## triclinic VSnSe4 [P-1, No. 2]
hybrid DFT (HSE06) results
density of states within about 0.4 eV of the Fermi level: 0.438 states/eV per atom
spin polarisation near the Fermi level: 37.21 %
largest spin moment on one atom: 1.813 μB